Simulation summary

[RPBE on rescaled rev-vdW-DF2 geometries] outward H diffusion at NiAl(100) (Al-terminated), 1.5 × 10¹⁴ H atoms/cm², migration from the most favorable site 2.15–4.3 Å deep to the most favorable one no deeper than 2.15 Å (remark: not checked against measurements): overall barrier (without zero-point energy) = 0.41 eV
[BEEF-vdW on rescaled rev-vdW-DF2 geometries] outward N diffusion at ScSi(010) (Sc-terminated), axes c < a < b, 1.7×10¹⁴ N atoms/cm², most stable site 0–2.15 Å deep → most stable site on the surface (remark: not checked against measurements): overall barrier (without zero-point energy) = 1.24 eV
[r2SCAN+rVV10] α-cristobalite SiO2(101) with 4.9 single Si-OH groups per nm², etch step (*O)2(*S)SiF + HF(g) + NH3(g) → (*O)(*S)SiF2 + *OH + NH3(g) (HF breaking the Si-O back bond, with NH3 as the proton's relay; S in place of one of the site's O neighbours), cell area 1.63 nm² (remark: this method missed its lab check on barriers; a better way to the gas may need less; a higher saddle may lie on the way; the saddle covers only a later part of the step): overall barrier (largest rise from any state to a later one, desorption included) = 1.74 eV
[rev-vdW-DF2//r2SCAN+rVV10] hydroxylated h-La2O3(0001) with 10.0 OH/nm², reaction OH* + NH3 → NH2* + H2O (surface group's replacement), surface supercell of 1.20 nm² (remark: not checked against measurements; a higher saddle may lie on the way; a lower path may exist; the path ends above the lowest product, and the step's own rise may be far lower; the product isn't quite the equation's; the saddle covers only a later part of the step): overall barrier (largest rise from any state to a later one, desorption included) = 2.06 eV
[BEEF-vdW on rescaled rev-vdW-DF2 geometries] inward migration of boron at the Si/Ti-terminated (0001) surface of Ti5Si3, B coverage 2.1 × 10¹⁴ cm⁻², on-surface → subsurface (to 2.15 Å depth), lowest-energy site for each (remark: not checked against measurements): overall barrier (without zero-point energy) = 0.28 eV
[rev-vdW-DF2//r2SCAN+rVV10] fluorinated (-111)-oriented slab of monoclinic HfO2 with 18.3 × 10¹⁴ fluorine atoms per cm², ligand transfer F* + B(OCH3)3 → OCH3* + BF(OCH3)2, which hands OCH3 to a top Hf atom (originally bonded to 5 F and 3 O), cell area 1.31 nm² (remark: r2SCAN+rVV10 missed its lab check on barriers; a higher saddle may lie on the way; other bonds change too; the barrier may be largely the molecule's release from another site; the product has a lower form; the starting site has a lower form; the surface is metastable, as it has a lower form): overall barrier (largest rise from any state to a later one, desorption included) = 0.84 eV
[RPBE//r2SCAN+rVV10] RuAl(110) surface carrying 9.0 F atoms per nm² on its terrace, etch step *RuF3 + *F → RuF4(g) (the Ru is an adatom, and takes F from the terrace), cell area 1.00 nm² (remark: not checked against measurements; a structure isn't fully relaxed; includes a rearrangement of the surface; its electronic state is in doubt; other bonds change too; r2SCAN+rVV10's magnetism here may be an artefact; the open-shell product is less sure; the saddle may be that of another motion): overall barrier (largest rise from any state to a later one, desorption included) = 3.85 eV
[rev-vdW-DF2] B penetration into W(100), 1.2 × 10¹⁴ B atoms/cm², migration from the most favorable site no deeper than 2.15 Å to the most favorable one 2.15–4.3 Å deep (remark: not checked against measurements; a host atom moved far off its site; a lower route may have been missed): overall barrier (without zero-point energy) = 3.29 eV, zero-point correction to the barrier = 0 eV, rate prefactor (300 °C) = 6e+12 s⁻¹
[rev-vdW-DF2] N in-diffusion at the Al-terminated (110) surface of γ-TiAl, indices of the four-atom cell, the most weakly bound atom of an adsorbed layer of 4.4 N atoms/nm² (3 per cell), with the others left on the surface, from its most stable site up to 2.15 Å deep to that 2.15 to 5 Å deep (remark: not checked against measurements; the shallow and deep sites lie at nearly one depth): overall barrier (without zero-point energy) = 2.13 eV, zero-point correction to the barrier = -0.03 eV, rate prefactor (300 °C) = 8e+12 s⁻¹
[ωB97M-V//r2SCAN+rVV10] LiF(100), ligand transfer F* + SiCl2(CH3)2 → Cl* + SiFCl(CH3)2, which hands Cl to a top Li atom (originally bonded to 5 F), 1.18 nm² cell (remark: r2SCAN+rVV10 missed its lab check on barriers; a lower path may exist; the product has a lower form): overall barrier (largest rise from any state to a later one, desorption included) = 1.85 eV
[rev-vdW-DF2] inward diffusion of H at the Mo(111) surface, the most weakly bound atom of an adsorbed layer of 9.7 H atoms/nm² (5 per cell), with the others left on the surface, from its most stable site up to 2.15 Å deep to that 2.15 to 4.3 Å deep (remark: not checked against measurements): overall barrier (without zero-point energy) = 0.18 eV, zero-point correction to the barrier = -0.04 eV, rate prefactor (300 °C) = 1.1e+13 s⁻¹
[rev-vdW-DF2//r2SCAN+rVV10] bare (110) surface of InP, etch step *In + *PH2 + HF(g) → *In-F + PH3(g) (HF turning PH2 into PH3; once the site has reacted with 2 HF), in-plane cell area of 1.47 nm² (remark: not checked against measurements; a better way to the gas may need less; a higher saddle may lie on the way; the saddle covers only a later part of the step): overall barrier (largest rise from any state to a later one, desorption included) = 1.06 eV